Calculated properties

Compound, System, Functional, Remark, Result
a Si dangling bond (backed by two O and one Ge) near the interface of SiO2 on Ge(001), 1.1 Å into the amorphous SiO2 from interface 2, HSE06, one site in one model; one charge is only metastable; this method missed its lab check, "EC − Et (+1/-1, Ge) -0.41 eV; +1/-1 trap level above the valence band edge of amorphous SiO2 4.80 eV; conduction band minimum of amorphous SiO2 minus the (+1/-1) charge transition level 2.67 eV"
the reaction NbBr5* → NbBr4* + Br* on Si-terminated NbSi2(10-12) precovered with 7.8 Cl per nm², 1.53 nm² cell, harmonic transition-state theory on RPBE//rev-vdW-DF2, "the surface itself rearranges; an adsorbed state may be short-lived; the layer has a lower arrangement that the search missed; the layer rearranges into a higher form than its reference, and a lower one may exist; may be too fast, as any rise to the separated fragments isn't counted; the reactant is unbound in this method, so this means little", log10 of the forward rate constant in s⁻¹ at 200 °C -3.4; log10 of the forward rate constant in s⁻¹ at 300 °C -0.6; log10 of the forward rate constant in s⁻¹ at 400 °C 1.4